According to DFT (LDA), tin-alloyed rutile TiO₂ containing 1 Sn in place of Ti per 8 formula units (single-domain C2/m phase at 0 K, (110) thin film with 0% in-plane biaxial strain, axes as in undistorted rutile, a ≤ b, strain held fixed) (remark: the same calculation in r2SCAN+rVV10 missed its lab check; undoped rutile TiO2 comes out much too soft) has a lowest principal static permittivity of 177, a middle principal static permittivity of 188 and a highest principal static permittivity of 660.

According to DFT-PBEsol, anatase-type TiO₂ with Ti-site co-doping by 1 Dy and 1 Ta per 8 formula units (lowest-energy configuration in the search, zero-stress geometry, symmetry P1, a ≤ b along the parent anatase axes, single-domain crystal at constant strain, 0 K) (remark: the same calculation in r2SCAN+rVV10 missed its lab check; functionals disagree on whether it's polar; the cell is polar, so this may be a frozen ferroelectric's response) has a lowest principal static permittivity of 22.5, a middle principal static permittivity of 58.5 and a highest principal static permittivity of 60.8.

At the DFT (LDA) level, (Zn, Ta) co-doped SrTiO₃ perovskite (1 Zn and 2 Ta on Ti sites per 4 f.u.) (lowest arrangement found, stress-free, space group P-1, pseudocubic axes a ≤ b ≤ c, single domain at 0 K and fixed strain) (remark: the same calculation in r2SCAN+rVV10 missed its lab check; functionals disagree over twofold along one direction; functionals disagree on whether it's polar; omits the quantum motion that keeps real SrTiO3 non-polar) shows a lowest principal static permittivity of 113, a middle principal static permittivity of 123 and a highest principal static permittivity of 208.

According to r2SCAN+rVV10 with PBEsol's Born charges and ε∞, perovskite LaAlO3 ((001) film at +3% biaxial strain, space group Imma, pseudocubic axes a ≤ b, single domain at 0 K and fixed strain) (remark: not checked against measurements) has a lowest principal static permittivity of 23.6, a middle principal static permittivity of 31.4 and a highest principal static permittivity of 41.1.

At the DFT-PBEsol level, tellurium-alloyed rutile TiO₂ containing 4 Te in place of Ti per 8 formula units (one quasi-random cell, stress-free, space group P1, the ideal rutile cell's axes a ≤ b, single domain at 0 K and fixed strain) (remark: the same calculation in r2SCAN+rVV10 missed its lab check; functionals give different forms of the rutile cell; the cell is polar, so this may be a frozen ferroelectric's response; undoped rutile TiO2 comes out much too soft) shows a lowest principal static permittivity of 21.4, a middle principal static permittivity of 38.1 and a highest principal static permittivity of 51.8.

At the DFT-PBEsol level, perovskite CaTiO3 with 1 La for Ca and 1 Al for Ti in 8 formula units (one quasi-random cell, stress-free, space group P1, pseudocubic axes a ≤ b ≤ c, single domain at 0 K and fixed strain) (remark: the same calculation in r2SCAN+rVV10 missed its lab check; a very soft mode makes the permittivity uncertain along one axis; functionals disagree over twofold along one direction; the cell is polar, so this may be a frozen ferroelectric's response; r2SCAN+rVV10 overestimates undoped CaTiO3's permittivity) shows a lowest principal static permittivity of 141, a middle principal static permittivity of 220 and a highest principal static permittivity of 469.

At the r2SCAN+rVV10 with PBEsol's Born charges and ε∞ level, rutile TiO₂ with 1 Ti replaced by Be and 2 O by F in a supercell of 8 formula units (stress-free monoclinic cell (Cm), most stable ordering examined, axes of the rutile prototype with a ≤ b, constant-strain values for one domain at 0 K) (remark: this method missed its lab check; the cell is polar, so this may be a frozen ferroelectric's response; undoped rutile TiO2 comes out much too soft) shows a lowest principal static permittivity of 63.7, a middle principal static permittivity of 84.8 and a highest principal static permittivity of 88.3.

According to r2SCAN+rVV10 with PBEsol's Born charges and ε∞, B1 MgO ((111) film clamped to the lattice of NbN, space group R-3m, pseudocubic axes a ≤ b ≤ c, single domain at 0 K and fixed strain) (remark: not checked against measurements; r2SCAN+rVV10 misses the rise in permittivity seen in real (Be,Mg)O films) has a lowest principal static permittivity of 12.4, a middle principal static permittivity of 13.0 and a highest principal static permittivity of 13.0.